Simulation summary

According to r2SCAN+rVV10 and r2SCAN, Ba3In2P4 in Pnnm has an effective LO phonon energy ħω_LO of 31 meV.

According to r2SCAN+U, CaFeTiP3O12 in R3c has a largest phonon frequency in the Brillouin zone of 1246 cm-1, a frequency of the highest longitudinal optical (LO) mode at the Γ point of 1246 cm-1, an average phonon wavenumber of 486 cm-1, an equivalent Debye temperature for the first phonon frequency moment of 932 K, a maximum phonon gap of 241 cm-1 and a vibrational zero-point energy of 90.4 meV per atom.

According to r2SCAN+U and HSE06, Na3Fe5O9 in C2/c has a static relative permittivity of 9.9.

At the r2SCAN meta-GGA level, strontium hexafluoroarsenate in I-42d shows an average on-site force constant of Sr of 117 N/m, an average on-site force constant of As of 849 N/m and an average on-site force constant of F of 188 N/m.

According to r2SCAN meta-GGA, Cu3VTeS3 in R3m (remark: signs depend on the cell's orientation) has an EO coefficient r13 of 1.28 pm/V, an EO coefficient r33 of 0.92 pm/V, an EO coefficient r51 of 0.75 pm/V and an EO coefficient r22 of 0.13 pm/V.

At the r2SCAN meta-GGA level, CuNa5O2S in P4/mmm shows an electronic dielectric constant of 3.20, an ε_ionic of 4.82, an optical refractive index of 1.79, a n_max − n_min of 0.011, a sub-bandgap reflectance of 0.080 and a high-frequency polarizability α_∞ of 16.7 Å³ per formula unit.

According to r2SCAN and HSE06, double perovskite OsPr2LiO6 has a centre of the most intense infrared absorption band of 308 cm-1, an intensity of the strongest IR band of 1098 km/mol, a total IR intensity of 9041 km/mol and a highest longitudinal-optic (LO) polar mode frequency of 689 cm-1.

According to r2SCAN meta-GGA, AlHf4As in I422 has a maximum phonon energy of 44 meV.

At the r2SCAN meta-GGA level, Cu3AsSeS3 in Cm shows a volume of 18.9 Å3/atom.

At the r2SCAN + SOC level, holes in the valence band of α-cadmium diphosphide shows a (PF/τ)_max (300 K, abs(S) ≥ 100 μV/K) of 15 ×10¹⁰ W/(m K² s).

According to r2SCAN meta-GGA, antipolar orthorhombic hafnium oxide has a hole Fröhlich mass of 3.9 mₑ and a Frohlich mass (electron) of 1.3 mₑ.

According to r2SCAN + SOC, electron carriers in PdK2Se2 in Immm (remark: The undoped crystal's own electrons and holes change the coefficient by 10 μV/K or more up to 10¹⁸ per cm³ at 900 K, and the second set's often at heavier doping and lower temperature too. Those values hang on the gap, and on giving electrons and holes the same relaxation time. r2SCAN usually makes a gap too narrow. HSE06 gives these bands a gap of 1.62 eV) has a Seebeck coefficient at 300 K and a carrier concentration of 1e+18 cm⁻³ of -610 μV K⁻¹, a Seebeck coefficient at 300 K and a carrier concentration of 1e+19 cm⁻³ of -412 μV K⁻¹, a Seebeck coefficient at 300 K and a carrier concentration of 1e+20 cm⁻³ of -217 μV K⁻¹ and a Seebeck coefficient at 300 K and a carrier concentration of 1e+21 cm⁻³ of -51 μV K⁻¹.